First-principles data

gaseous ZnEt(SiMe3), name: ethyl(trimethylsilyl)zinc by ωB97M-V//ωB97X-D3(BJ) => RMS radius of the orbital vacated by vertical ionization 2.4 Å
gas-phase reaction Hf(CH3)2Cp2 + Si(O)(OSiH3)2 → Hf(OSi(CH3)(OSiH3)2)(CH3)Cp2, second reactant: a molecular model of a silanone, which is an Si=O; surface modeled: silica by r²SCAN-D4//ωB97X-D3(BJ) (remark: not checked against measurements) => enthalpy of reaction at 298 K -392.2 kJ/mol
the reaction C2H5* → CH3* + CH2* on Al-terminated Al3Ta(110) by rev-vdW-DF2 (remark: not checked against measurements) => reaction energy with each species adsorbed separately 0.18 eV
amorphous Si3N4 with 4.3×10¹⁴ cm⁻² NH2 and 4.3×10¹⁴ cm⁻² NH, HfCl4 adsorbed on a full inhibitor layer of butylamine (bound by BuNH2 → C4H11N*; 1.7 per nm²), less one molecule per cell,, 1.16 nm² of surface per supercell by transition-state theory on optB88-vdW//r²SCAN+rVV10 (remark: not checked against measurements; one patch of a glass that a learned potential made; the slab has a lower form; with estimated vibrations) => activation energy for molecular desorption from the Arrhenius equation at 250 °C 2.69 eV, lg(k_des/s⁻¹), molecular desorption, T = 150 °C -13.2, lg(k_des/s⁻¹), molecular desorption, T = 250 °C -7.1, lg(k_des/s⁻¹), molecular desorption, T = 350 °C -2.9
Ir [Fm-3m], free-standing 0.68 nm thick (110) film, 5 atomic layers, with 9.5 N atoms/nm² adsorbed in an ordered layer on the top face, 300 K, current along [001] by PBEsol + non-self-consistent spin-orbit coupling on rescaled r²SCAN geometries (remark: not checked against measurements) => G_ball/W (ΔEF = -0.2 eV) 6.99 G₀/nm, G_ball/W (ΔEF = -0.1 eV) 7.70 G₀/nm, G_ball/W (ΔEF = +0.1 eV) 6.59 G₀/nm, G_ball/W (ΔEF = +0.2 eV) 6.00 G₀/nm
gaseous NbF4(NHMe) by PBE0-D3(BJ) => shortest Nb-F distance, centre to ligand 1.858 Å, maximum Nb-F distance between the central atom and its ligands 1.874 Å, central-atom-to-ligand Nb-N distance 1.931 Å, intrinsic atomic orbital partial charge on the central niobium 2.06 e, QTAIM charge on the central Nb 2.98 e
wurtzite Al0.67Sc0.33N(0001) film sandwiched between two Al(111) electrodes under short-circuit boundary conditions, 8 cation planes thick, ordered alloy with zigzag chains of the rarer cation, fcc Al strained to fit the film, abrupt single-domain model, with 1 N added for each outermost cation at its top interface, polarized away from the top interface by HSE06 band edges on the r²SCAN+rVV10 line-up (remark: this method missed its lab check; an electrode reconstructed) => φBn at the interface where P points from the electrode into the film 1.86 eV, Φn (P pointing toward the interface) 1.36 eV, EF − EV at the interface that the polarisation points away from 2.20 eV, Schottky barrier for holes ΦBp (P toward the contact) 2.69 eV
Pca2₁ ZrO2 with 3.12% Mg on cation sites, compensated by vacancies on 1.56% of O sites, coherent with the (001) plane of the polar phase at +1% biaxial strain, in its own most stable orientation, one SQS supercell (Zr31MgO63) by DFT-PBEsol (remark: not checked against measurements) => pseudocubic lattice parameter, shortest axis 5.024 Å, bpc (apc ≤ bpc ≤ cpc) 5.099 Å, longest pseudocubic lattice parameter 5.300 Å
Br-covered Ge(001)-2×1, reaction H(g) + Br* → HBr(g) (abstraction by a radical) at a surface Ge atom, 2.56 nm² cell by RPBE//r²SCAN+rVV10 (remark: not checked against measurements) => pre-reaction adsorption energy, negative when bound 0.09 eV, net reaction energy including product desorption, from separated reactants to separated products -1.22 eV, reaction energy ΔE, separated reactants → adsorbed products (before desorption) -1.19 eV, E_des (product) -0.03 eV
silicon (space group Fd-3m) with a substitutional antimony concentration of 1.5×10²¹ atoms/cm³ (3.12 at.%), neutral dopants on a regular lattice, r2SCAN cell of the dopant-free crystal, SOC off by HSE06 on r²SCAN geometries (remark: this method missed its lab check) => Fermi level position above the VBM 1.440 eV, electron optical effective mass 0.352 mₑ, unscreened Drude plasma energy 2.46 eV
amorphous Al2O3 with 7.2 F/nm², ligand transfer F* + SnCl4 → Cl* + SnFCl3, which hands Cl to a top Al atom (originally bonded to 2 O and 2 F), periodic surface cell, 1.11 nm² in area by r²SCAN+rVV10 (remark: one patch of a glass that a learned potential made; the surface is metastable, as it has a lower form) => atomic charge of the reacting F atom at the transition state from Bader analysis -0.84 e, atomic charge of the reacting Sn atom at the transition state from Bader analysis 2.25 e, atomic charge of the reacting Cl atom at the transition state from Bader analysis -0.73 e
pristine β-Ga2O3(010), surface O atom (bonded to 3 Ga; 1.7 Å below the surface's top heavy atom; one of 8 alike) by r²SCAN on r²SCAN+rVV10 geometries (remark: the surface is metastable, as it has a lower form) => ground-state q_Bader(O) -1.30 e, net Bader charge of the core-ionized oxygen atom, core-hole charge included -0.80 e, full span of initial-state O 1s XPS shifts within the set of like atoms (highest − lowest) 0.29 eV
amorphous oxide of In and Ga in the atomic ratio 2:1, 24 Ga atoms, defect-free, melt-quenched sample 2 by DFT-r2SCAN (remark: not checked against measurements; a learned potential made the glass) => initial-state ΔBE(Ga 1s), avg. of the 10 atoms bonded to 4 O vs. avg. of all Ga -0.02 eV, initial-state ΔBE(Ga 1s), avg. of the 10 atoms bonded to 5 O vs. avg. of all Ga 0.06 eV, initial-state ΔBE(Ga 1s), avg. of the 4 atoms bonded to 6 O vs. avg. of all Ga -0.11 eV
CH2C(CH)NC(CH3)NC(CH2)CH2* → CH2C(CH2)NC(CH3)NCCH2* + CH* on Ni-terminated δ-Ni2Si(100) (b < a < c) by rev-vdW-DF2 => breaking C–C bond length in the transition state 2.05 Å, magnitude of the TS imaginary frequency with the slab atoms held fixed 339 1/cm, total net Bader charge of the adsorbed species in the TS geometry -1.75 e, zero-point energy correction to the forward activation energy -0.09 eV
aluminium nitride, substitutional As on the N site (As_N), charge +3, spin 1/2, about C1 symmetry, nucleus: As with 1 N at 1.97 Å and 4 Al at 2.28 to 2.53 Å, part of the defect and with the most spin by DFT-HSE06 => ⁷⁵As nuclear quadrupole coupling constant -374 MHz, asymmetry parameter η 0.24, Voronoi spin population of the atom 0.512 electrons, spin-up minus spin-down s occupation in the atom's PAW sphere 0.003 electrons, spin-up minus spin-down p occupation in the atom's PAW sphere 0.307 electrons, atomic d spin population ρd (PAW sphere) 0.005 electrons
tungstia [P21/c], substitutional Ru on the W site (Ru_W) by DD-RSH-CAM (remark: less sure for a partly filled d or f shell; a lower state may be missing) => trap level Et − Ev (2-/3-) 3.35 eV, trap depth Ec − Et (2-/3-) 0.54 eV